Simulation summary

Crystal; Case; Theory; Shortest bond length Ge-Ge [Å]; Longest bond length Ge-Ge [Å]
Ge(100)-(2×1), with one OH and one H on each dimer, and every OH on the same side of the row; "surface Ge atom (bonded to 4 Ge; 2.9 Å below the surface's top heavy atom; one of 8 alike)"; r2SCAN+rVV10; 2.44; 2.47